DFT results

formula & symmetry & theory & result \\
\hline
BaSr3Au4 & Im-3m & r2SCAN & reflectivity (450 nm) 16 %; reflectivity (550 nm) 48 %; reflectivity (633 nm) 49 %; reflectivity (650 nm) 50 % \\
GdBiCu2O2S2 & P4mm & r2SCAN & Bi quadrupolar coupling magnitude 174 MHz; highest Bi NQR frequency 29.1 MHz; V$_{zz}$ at the Cu nucleus -1.22 ×10²¹ V/m²; EFG asymmetry parameter η at the Cu site 0.67; Cu quadrupolar coupling magnitude 6.47 MHz; highest Cu NQR frequency 3.47 MHz \\